First-principles data

Formula, System, Theory, Remark, ¹¹⁵In quadrupolar coupling constant C_Q [MHz]
amorphous InGaZnO4 (cooled at 3 K/ps), "In atom (bonded to 5 O; 3.82 Å from the defect) at an O vacancy (charge 0; the missing O was bonded to 1 In, 1 Ga and 2 Zn; nearest metals Ga at 1.5 Å, Zn at 1.5 Å, In at 2.2 Å, Zn at 2.5 Å and Zn at 3.6 Å)", HSE06 on r²SCAN geometries, "such values missed their lab check, which had only other elements; a learned potential made the glass", -115